Simulation summary

| formula | system | theory | remark | E_seg^FS, solute from a bulk substitutional site in Ir to the Ir fracture surface (negative = binding) [eV] |
|---|---|---|---|---|
| Ti segregant at the N-terminated Ir(111)/WC-type TaN(0001) coincidence interface | one impurity atom per 1.02 nm², near-coincidence match of 16:13 surface cells, in-plane rotation 13.9°, misfit accommodated by straining TaN 2.7% and 2.7% | r²SCAN | not checked against measurements; an idealized interface, with no sites tried inside the TaN; the fracture surfaces are metastable | -0.93 |